[r2SCAN ΔSCF on r2SCAN+rVV10 geometries] bare NiSi(010), in the setting Pnma, whose b is the shortest axis, surface Ni atom (bonded to 6 Si, and to Zn of the adsorbate; 1.3 Å below the adsorbate-free surface's top heavy atom) beside reacted ZnMe2 (split into CH3Zn (on Ni and Si) and CH3 (on Si)), coverage 0.89 per nm² (remark: its lab check passed, but had no case like this; the thin slab distorts; the surface is metastable, as it has a lower form; its calibration, in a metal, may not carry over; other products may be lower): Ni 2p3/2 core-level binding energy (CLBE, Fermi-level reference, aligned to one measured peak) = 853.29 eV
[RPBE ΔSCF on r2SCAN+rVV10 geometries] pristine NiAl (110) facet, surface Ni atom (bonded to 6 Al and 3 Ni, and to C of the adsorbate; level with the adsorbate-free surface's top heavy atom; one of 2 alike) beside intact adsorbed CF, coverage 1.08 per nm² (remark: its lab check passed, but had no case like this; at best metastable, as a reacted form is lower): Ni 2p3/2 core-level binding energy (CLBE, Fermi-level reference, aligned to one measured peak) = 852.84 eV, Ni 2p3/2 chemical shift referenced to the substrate's own Ni 2p3/2 line = -0.03 eV